DFT results

| Crystal | Symmetry | System | Method | Remark | Result |
|---|---|---|---|---|---|
| GaN(0001), with three Cl for every four top Ga atoms | - | one impact of a neutral 25 eV Ne atom, target at 0 K, bombarded at normal incidence, line of incidence 1.42 Å from Cl (1.8 Å above the surface) and 0.16 Å from Ga (0.1 Å deep), depth zero at the highest host atom, negative on the vacuum side | r²SCAN molecular dynamics | one trajectory, not a mean | depth of the projectile (at 0.8 fs) -4.72 Å; depth of the projectile (at 5 fs) -4.07 Å; depth of the projectile (at 9.3 fs) -3.42 Å; depth of the projectile (at 13.7 fs) -2.78 Å; depth of the projectile (at 18.5 fs) -2.15 Å; depth of the projectile (at 23.5 fs) -1.56 Å |
| amorphous indium-gallium oxide (2:1 In:Ga) | - | O atom (bonded to 2 In and 1 Ga; 2.06 Å from the defect) at an O vacancy holding two H (charge +2; as one H on metal and a hydroxyl; the missing O was bonded to 3 In and 1 Ga; nearest metals In at 2.1 Å, Ga at 2.1 Å, In at 2.4 Å, In at 2.6 Å and In at 3.3 Å) | r²SCAN | such values missed their lab check; a learned potential made the glass | quadrupole coupling C_Q of ¹⁷O 5.30 MHz; field-gradient asymmetry η 0.80 |
| gaseous Ni(CO)3(CNMe) | - | name: tricarbonyl(methyl isocyanide)nickel | ωB97M-V//ωB97X-D3(BJ) | not checked against measurements; the double hybrid and the other functionals disagree; the ion is at best metastable; a dipole-bound anion wouldn't show in this basis | adiabatic electron affinity -0.20 eV |
| amorphous indium gallium zinc oxide with an atomic ratio of In:Ga:Zn = 5:1:3 | - | O atom (bonded to 1 In and 2 Zn; to 1 In and 3 Zn without the defect; 2.75 Å from the defect) at interstitial H (charge -1; as H on metal; nearest metals Zn at 1.7 Å, In at 1.8 Å, Zn at 2.6 Å, Zn at 3.1 Å and Ga at 3.2 Å) | r²SCAN | such values missed their lab check; a learned potential made the glass; usually not the lowest form at this charge | quadrupole coupling C_Q of ¹⁷O 1.31 MHz; field-gradient asymmetry η 0.85 |
| MeSH adsorbed on W(110), with half a layer of O in threefold hollows (2×1) | - | non-dissociative adsorption, θ = 0.88 nm⁻² | rev-vdW-DF2 | at best metastable, as a reacted form is lower in r2SCAN+rVV10 | shortest bond from adsorbate S to surface W 2.46 Å |
| OH-terminated amorphous SiO2 (4.1 OH nm⁻²) | - | N atom (bonded to 3 C; one of 2 alike) of intact adsorbed 1,3-dimethylimidazol-2-ylidene, adsorption density 0.69 nm⁻² | HSE06 ΔSCF on r²SCAN+rVV10 geometries | not checked against measurements; one small patch, and a learned potential made the glass; the surface is metastable, as it has a lower form; at best metastable, as a reacted form is lower | core-level N 1s binding-energy shift (relative to N bonded to 3 C in gaseous IMe) 1.44 eV |
| Ge on Ga's site with added H near the interface of amorphous SiO2 on amorphous InGaZnO4 (model 2) | - | 4.1 Å into the amorphous InGaZnO4 from interface 1 | HISS | one site in one model; not checked against measurements | binding energy (positive if bound) relative to a free H atom (Fermi level at the VBM of amorphous InGaZnO4) 5.79 eV; binding energy (positive if bound) relative to a free H atom (Fermi level at mid-gap of amorphous InGaZnO4) 4.01 eV; binding energy (positive if bound) relative to a free H atom (Fermi level at the CBM of amorphous InGaZnO4) 2.23 eV |
| monoclinic hafnium oxide | P21/c, #14 | tin at the hafnium position complexed with nitrogen at the oxygen position (Sn_Hf–N_O), charge +4, at a 3-fold site of O, C1 symmetry, local vibrational mode: the highest of 2 | RPBE at r²SCAN's lattice | its lab check passed, but had no case like this | harmonic wavenumber 1045 cm-1 |
| near-interface regular oxygen atom, a-HfO2 on a-InGaZnO4 | - | 0.8 Å into the amorphous HfO2 from interface 1, total charge +1, reaction: O-H → H on another O, sought towards the channel's middle | HSE06 + transition-state theory with a kT/h prefactor | one path at one site in one model; may include a change elsewhere in the stack; the products have a lower arrangement; not checked against measurements | log10 of the zero-point-corrected reverse rate per second (at 125 °C) 6.9; log10 of the zero-point-corrected reverse rate per second (at 400 °C) 9.6 |
| gas-phase reaction IrCl(cod) → Ir(cod) + Cl | - | cod: 1,5-cyclooctadiene | a collision-limit estimate on CCSD(T)//PBE0-D3(BJ) | not checked against measurements | log10 of an upper bound on the high-pressure rate constant in s⁻¹ (200 °C) -32.6; log10 of an upper bound on the high-pressure rate constant in s⁻¹ (300 °C) -23.9; log10 of an upper bound on the high-pressure rate constant in s⁻¹ (400 °C) -17.8 |
| Hf(MeCp)2Me(OMe) adsorbed on TiN(111), with a full layer of O in the places of the next N | - | non-dissociative adsorption, θ = 0.68 nm⁻² | r²SCAN+rVV10 | an idealized termination; a bond of the surface opens | shortest bond from adsorbate O to surface Ti 1.93 Å; largest change in Hf-O bond length on adsorption 0.215 Å; largest change in Hf-C bond length on adsorption -0.082 Å; largest change in C-O bond length on adsorption 0.065 Å |
| bare Ge(100), with buckled dimers (p(2×2)) | - | reaction SiCl4 → SiCl3* + Cl*, 1.28 nm² cell, gas at 10 Pa | transition-state theory on optB88-vdW//r²SCAN+rVV10 | r2SCAN+rVV10 missed its lab check on sticking probabilities; a lower path may exist; the product can fall back, so it assumes a further step that takes 1 s; with estimated vibrations | log10 of the net rate per site in s⁻¹, ignoring competing reactions (150 °C) 0.3; log10 of the net rate per site in s⁻¹, ignoring competing reactions (250 °C) 0.5; log10 of the net rate per site in s⁻¹, ignoring competing reactions (350 °C) 0.3; log10 of the net rate per site in s⁻¹, ignoring competing reactions (450 °C) -1.2 |
| an isolated pair of neutral P and Ar atoms | - | lowest electronic state found, head-on collision, by centre-of-mass energy | scalar-relativistic Hartree-Fock | not checked against measurements | distance of closest approach (at 1000 eV) 0.4346 Å; distance of closest approach (at 3000 eV) 0.270 Å |
| gas-phase dissociative ionization e⁻ + Ir(EtCp)(CO)2 → Ir(CO)2 + EtCp⁺ + 2 e⁻ | - | - | r²SCAN-D4//ωB97X-D3(BJ) | not checked against measurements; a ground state's spin is unsure | thermochemical threshold energy at 0 K 11.84 eV |
| gaseous SeMe(NHtBu) | - | - | PBE0-D3(BJ) | - | Se-C distance (centre to ligand) 1.937 Å; Se-N distance (centre to ligand) 1.851 Å; intrinsic atomic orbital charge on the central Se 0.27 e; Bader charge on the central Se 0.42 e |
| V_W in free-standing monolayer WSi2N4 | - | - | HSE06 | a further charge may be stable | most stable charge with Fermi level in mid gap -1 e; highest stable charge 0.00 e; lowest stable charge -2 e |
| Si dangling bond (backed by three Si) with added SH near the interface of HfO2 on Si(001) | - | 0.6 Å deep in Si, interface 1, top HfO2/Si(001) interface | HSE06 | one site in one model; the site was built around H, so may be tight; a lower structure may be missing; not checked against measurements | passivation reaction energy (negative if exothermic) exchanging atoms with orthorhombic S8 and H2 molecules (Fermi level at mid-gap of Si) -0.78 eV; passivation reaction energy (negative if exothermic) from H2S, releasing 1/2 H2 (Fermi level at mid-gap of Si) -0.36 eV |
| amorphous indium gallium zinc oxide with an atomic ratio of In:Ga:Zn = 1:4:1 | - | O atom (bonded to 2 Ga and 1 Zn at 1.82 to 1.90 Å), quenched structure 2, no defects | HSE06 on r²SCAN geometries | such values missed their lab check; a learned potential made the glass | quadrupole coupling C_Q of ¹⁷O 5.18 MHz |
| HfCp(NMe2)3 adsorbed on bare Mo(110) | - | non-dissociative adsorption, θ = 0.89 nm⁻² | r²SCAN+rVV10 | this method missed its lab check | adsorption energy (negative if bound) -3.31 eV |
| SiGe (F-43m) with C on 3.7% of the Si sites (8.7×10²⁰ cm⁻³) | - | ordered alloy, periodic array of neutral dopants, at the undoped r2SCAN lattice, no spin-orbit coupling | TASK on r²SCAN geometries | not checked against measurements | energy of the conduction valley at L relative to the band edge (undoped host) 0.541 eV |
| elementary step CH2NH2* + * → CH2NH* + H* on Mo3Si(110) with Si termination | - | - | rev-vdW-DF2 | not checked against measurements | reaction energy (each species adsorbed separately) 0.37 eV |
| free-standing Hf0.5Zr0.5O2 slab (parent phase: monoclinic P21/c, orientation: (-101), cation layers: 8) | - | layered Hf/Zr ordering, 3 adsorbed H2O per face, 35 Å² surface cell | one-shot HSE06 on r²SCAN+rVV10 orbitals and geometries | this method missed its lab check; sensitive to the arrangement of H; the k-mesh can miss a band edge | ionisation energy (from the bulk band edge, mean of both faces) 7.08 eV |
| low-density a-InGaZnO4 model with ρ = 5.53 g·cm⁻³ | - | O atom (neighbours Ga at 1.88 Å (which has 4 O), In at 2.12 Å (5 O), In at 2.20 Å (6 O); 3.09 Å from the defect) at an O vacancy holding one H (charge -1; as H on metal; the missing O was bonded to 1 In and 2 Ga; nearest metals Ga at 1.6 Å, In at 2.3 Å, Ga at 2.6 Å, Zn at 3.5 Å and Ga at 3.5 Å) | HSE06 on r²SCAN geometries | such values missed their lab check; a learned potential made the glass; metals trap two of the electrons, and in HSE06 such forms are almost never as stable as charge +1; includes a lasting rearrangement of the glass | quadrupole coupling C_Q of ¹⁷O 5.00 MHz; field-gradient asymmetry η 0.81 |
| an extra Zn atom in organosilicate glass (SiCOH) with CH2 as a quarter of its bridges | - | charge +1, mean over cells' lowest sites | r²SCAN | the glass is a bond-switching model | Bader charge of Zn 0.79 e; net spin moment 1 μB |
| decomposition of COOH* into CO* + OH* on the Si-terminated (021) facet of TiSi2 in the C49 structure (cell axes a < c < b) | - | - | harmonic transition-state theory on rev-vdW-DF2 | this method missed its lab check on barriers | log10 of the forward rate constant in s⁻¹ (200 °C) 5.3; log10 of the forward rate constant in s⁻¹ (300 °C) 6.9; log10 of the forward rate constant in s⁻¹ (400 °C) 8.0; log10 of the backward rate constant in s⁻¹ (300 °C, per site at unit coverages) -1.1 |
| an isolated pair of neutral Mg and Ag atoms | - | lowest electronic state found, positive if the Ag end is positive | scalar-relativistic r²SCAN | - | dipole moment (1.8 Å apart) -0.50 D; dipole moment (2 Å apart) -0.58 D; dipole moment (2.2 Å apart) -0.69 D; dipole moment (2.4 Å apart) -0.85 D |
| zinc-blende InP | F-43m | interstitial B, in the lowest form on its migration path | HSE06 | a rival form or path lies close; the same calculation in r2SCAN missed its lab check | lowest principal value of the elastic dipole (positive if it expands the crystal) (charge +1, Fermi level at the valence band top) 6.9 eV; middle principal value of the elastic dipole (positive if it expands the crystal) (charge +1, Fermi level at the valence band top) 6.9 eV; highest principal value of the elastic dipole (positive if it expands the crystal) (charge +1, Fermi level at the valence band top) 12.0 eV |
| the gas-phase ion-pair formation e⁻ + Si(OH)3(OMe) → Si(OH)3⁺ + OCH3⁻ + e⁻ | - | - | ωB97M-V//ωB97X-D3(BJ) | not checked against measurements | thermochemical threshold energy at 0 K 10.46 eV |
| SiH2* → SiH* + H* on the Si-terminated tetragonal WSi2(112) surface | - | - | harmonic transition-state theory on RPBE//rev-vdW-DF2 | the barrier may be too low, as DFT didn't follow the whole path | log10 of the forward rate constant in s⁻¹ (200 °C) 6.4; log10 of the forward rate constant in s⁻¹ (300 °C) 7.5; log10 of the forward rate constant in s⁻¹ (400 °C) 8.2; log10 of the backward rate constant in s⁻¹ (300 °C, per site at unit coverages) 5.8 |
| the reaction AlH(N(CH3)2)* → Al(N(CH3)2)* + H* on Al/Ni-terminated NiAl(110) | - | - | r²SCAN+rVV10//rev-vdW-DF2 | this method puts whole depositions too far uphill | reaction energy (each species adsorbed separately) -0.06 eV |
| Au_S in free-standing monolayer 1T-HfS2 | - | - | dielectric-dependent range-separated hybrid r²SCAN | - | most stable charge with Fermi level in mid gap 1 e; highest stable charge 1 e; lowest stable charge 0.00 e |
| isolated neutral Ga–Ag diatomic system | - | lowest state identified, spin-unrestricted SCF | scalar-relativistic r²SCAN | - | net number of unpaired spins (0.7 Å apart) 2; net number of unpaired spins (0.8 Å apart) 2; net number of unpaired spins (0.9 Å apart) 2; net number of unpaired spins (1 Å apart) 2; net number of unpaired spins (1.1 Å apart) 2; net number of unpaired spins (1.2 Å apart) 2 |